First-principles data

Ni (space group Fm-3m); LDA; bulk modulus 265 GPa; vs observed: bulk modulus = 190 GPa (adiabatic)